First-principles data

hybrid DFT (HSE06) predicts that Sn5Rh3Y2 (Cmc21, #36) (r2SCAN structure, axes a < c < b) has an a-axis ρ₀λ figure of merit in the constant-mean-free-path approximation of 10.6 ×10⁻¹⁶ Ω m², a product of bulk resistivity and electron mean free path for current along b, with constant mean free path of 101 ×10⁻¹⁶ Ω m², a ρ₀λ product along c (constant mean free path approximation) of 36.7 ×10⁻¹⁶ Ω m² and a ρ×λ figure of merit (constant mean free path, from the isotropic average of the conductivity tensor) of 22.8 ×10⁻¹⁶ Ω m². DFT-PBEsol gives Bi3Ba (Pm-3m, #221) (r2SCAN structure) (remark: without dispersion, so weakly bound layers or chains may lie too far apart; the lattice has imaginary phonons at 295 K in one or more functionals) a ρλ at constant λ of 13.6 ×10⁻¹⁶ Ω m². LAK gives NiZrSi (Pnma, #62) (r2SCAN structure, axes b < a < c) an a-axis ρ₀λ figure of merit in the constant-mean-free-path approximation of 138 ×10⁻¹⁶ Ω m², a product of bulk resistivity and electron mean free path for current along b, with constant mean free path of 77.7 ×10⁻¹⁶ Ω m², a ρ₀λ product along c (constant mean free path approximation) of 99.1 ×10⁻¹⁶ Ω m² and a ρ×λ figure of merit (constant mean free path, from the isotropic average of the conductivity tensor) of 99.4 ×10⁻¹⁶ Ω m². LAK gives InPd2La2 (P4/mbm, #127) (r2SCAN structure) an a-axis ρ₀λ figure of merit in the constant-mean-free-path approximation of 18.9 ×10⁻¹⁶ Ω m², a ρ₀λ product along c (constant mean free path approximation) of 19.4 ×10⁻¹⁶ Ω m² and a ρ×λ figure of merit (constant mean free path, from the isotropic average of the conductivity tensor) of 19.1 ×10⁻¹⁶ Ω m². LAK gives Ir3ScSi7 (R-3c, #167) (r2SCAN structure) (remark: its Fermi surface is small, so slight doping could change this greatly) an a-axis ρ₀λ figure of merit in the constant-mean-free-path approximation of 287 ×10⁻¹⁶ Ω m², a ρ₀λ product along c (constant mean free path approximation) of 398 ×10⁻¹⁶ Ω m² and a ρ×λ figure of merit (constant mean free path, from the isotropic average of the conductivity tensor) of 316 ×10⁻¹⁶ Ω m². DFT (r2SCAN) predicts that C14 Zn2Mg (r2SCAN structure) has an a-axis ρ₀λ figure of merit in the constant-mean-free-path approximation of 15.9 ×10⁻¹⁶ Ω m², a ρ₀λ product along c (constant mean free path approximation) of 16.5 ×10⁻¹⁶ Ω m² and a ρ×λ figure of merit (constant mean free path, from the isotropic average of the conductivity tensor) of 16.1 ×10⁻¹⁶ Ω m². r²SCAN + spin-orbit coupling predicts that 9R Li (remark: not checked against measurements) has an a-axis ρ₀λ figure of merit in the constant-mean-free-path approximation of 9.86 ×10⁻¹⁶ Ω m², a ρ₀λ product along c (constant mean free path approximation) of 9.71 ×10⁻¹⁶ Ω m² and a (ρ₀λ)_avg, average over transport directions, constant mean free path of 9.80 ×10⁻¹⁶ Ω m². LAK gives PbPdLa (P-62m, #189) (r2SCAN structure) an a-axis ρ₀λ figure of merit in the constant-mean-free-path approximation of 60.9 ×10⁻¹⁶ Ω m², a ρ₀λ product along c (constant mean free path approximation) of 25.0 ×10⁻¹⁶ Ω m² and a ρ×λ figure of merit (constant mean free path, from the isotropic average of the conductivity tensor) of 41.2 ×10⁻¹⁶ Ω m². DFT (r2SCAN) predicts that B20 AlPd (r2SCAN structure) has a ρλ at constant λ of 18.3 ×10⁻¹⁶ Ω m². DFT (r2SCAN) gives AgMo6Se8 (R-3) (r2SCAN structure) an a-axis ρ₀λ figure of merit in the constant-mean-free-path approximation of 39.3 ×10⁻¹⁶ Ω m², a ρ₀λ product along c (constant mean free path approximation) of 37.7 ×10⁻¹⁶ Ω m² and a ρ×λ figure of merit (constant mean free path, from the isotropic average of the conductivity tensor) of 38.8 ×10⁻¹⁶ Ω m². hybrid DFT (HSE06) predicts that Ni2W3N (P4132, #213) (r2SCAN structure) has a ρλ at constant λ of 40.2 ×10⁻¹⁶ Ω m². LAK gives ε-Ti2N (P42/mnm) (r2SCAN structure) an a-axis ρ₀λ figure of merit in the constant-mean-free-path approximation of 20.6 ×10⁻¹⁶ Ω m², a ρ₀λ product along c (constant mean free path approximation) of 7.32 ×10⁻¹⁶ Ω m² and a ρ×λ figure of merit (constant mean free path, from the isotropic average of the conductivity tensor) of 12.8 ×10⁻¹⁶ Ω m².